Computed values

When a Tm-on-Sr substitution in α-SrSiO₃ (site 8f at 0.09 0.24 0.5, in the growth that favours it most) is calculated with r2SCAN with HSE06 band edges (remark: further charges may be stable), the E_f(q = +1, E_F = E_VBM) is -3.52 eV and the E_f(q = -1, E_F = E_VBM) is 8.52 eV.
When a (110)-oriented surface of Ba₂FeNi₂N₂ (Cmce, No. 64) (half a plane of Fe termination above N) is calculated with r2SCAN, the work function φ is 2.29 eV.
When a (103)-oriented surface of Cu₂MgSiSe₄ (I-42m, No. 121) (Cu termination above Se, from the bulk band edges) is calculated with r2SCAN, the electron affinity (EA) is 3.90 eV.
When Li on Hg's site in Mg2HgZnS4 (I-42m) is calculated with r2SCAN with HSE06 band edges (remark: further charges may be stable), the (0/-) thermodynamic transition level above the valence band edge is 0.63 eV and the (0/-) thermodynamic transition level below the conduction band edge is 2.16 eV.
We ran r2SCAN on a neutral Co vacancy defect in Co₂FeSi (Fm-3m, No. 225) (Co-rich) and found that its unrelaxed defect formation energy is 1.42 eV and its Δμ_tot is -2.7 Bohr magnetons.
We ran HSE06 on a (11-20)-oriented surface of Cd₅Te₄S (R3m, No. 160) (Cd₅Te₄S termination above Cd₅Te₄S, from the bulk band edges) and found that its E_vac − E_VBM is 5.66 eV.
When Be on Al's site in SrAlF5 (P21/c) (site 4e at 0.3 0.21 0.66) is calculated with r2SCAN with HSE06 band edges, the ZPL (e⁻ capture at q = 0) is 7.97 eV, the reorganization energy for electron capture by the q = 0 defect is 1.62 eV, the avg. phonon energy (e⁻ capture at q = 0) is 59 meV, the lower bound on the electron–phonon coupling strength (Huang–Rhys S) for electron capture at defect charge 0 is 27.5, the classical electron capture barrier for charge state 0 is 6.23 eV and the emission peak energy for radiative electron capture in charge state 0 is 6.35 eV.
We ran r2SCAN+U on a (10-11)-oriented surface of La₂CoFeO₆ (R-3, No. 148) (half a plane of Co termination above O) and found that its energy of filled surface states above the top of the valence band is 0.20 eV, its offset of the empty surface band minimum below the bulk CBM is 1.18 eV and its half the trace of the surface stress tensor (tensile positive) is -1.0 N/m.
We ran r2SCAN with HSE06 band edges on interstitial O in Ag2Mo2O7 (P-1) (in equilibrium with the phases into which the crystal would decompose) and found that its E_form (E_F at midgap) is 1.86 eV.
When Ge vacancy in Ge7Si9 (Pm) (site 1a at 0.63 0 0.63, in the growth that favours it most) is calculated with r2SCAN with HSE06 band edges, the E_form (E_F at midgap) is 3.31 eV.
When a complex of an O-on-N substitution and a N self-interstitial in wurtzite AlN is calculated with HSE06 (remark: O_N–N_i(-2) has rearranged away from the named sites), the spin magnetic moment in the -2 charge state is 0 Bohr magnetons.
We ran r2SCAN on the (010) surface of Pb2UTeO8 (P21/c) (ending in O over Pb, from the bulk band edges) and found that its E_vac − E_VBM is 6.21 eV.
We ran r2SCAN on S on As's site next to a vacancy of As in CuAu-I ordered InGaAs2 (P-4m2) (an ordered alloy) and found that its (2+/0) thermodynamic transition level above the valence band edge is 0.36 eV.
When a (11-20)-oriented surface of Mn₄Co₃ (R-3, No. 148) (MnCo termination above Co) is calculated with r2SCAN, the work function φ is 4.19 eV.
When a complex of a C-on-N substitution and Si on the N site in beta-Si₃N₄ is calculated with HSE06, the association energy for C_N⁻ + Si_N⁺ ⇌ (C_N-Si_N)⁰ (energy cost of separating the pair) is 2.42 eV and the association energy for C_N⁻ + Si_N⁻ ⇌ (C_N-Si_N)²⁻ (energy cost of separating the pair) is -0.23 eV.
When a (100)-oriented surface of BaY₄Si₅O₁₇ (P2₁/m, No. 11) (2 O termination above Y₂O₇) is calculated with r2SCAN, the change in distance of the outermost O atoms from the slab midplane on relaxation is -0.02 Å.